DFT results

Compound & System & Functional & Working capacity Δq [mmol/g] & Desorption percentage [%] \\
\hline
LAU-type SiO2 at 365 K and 4 bar & 20% Xe in Kr, emptied to 0.02 bar & VASP (rev-vdW-DF2) & 1.02 & 81.8 \\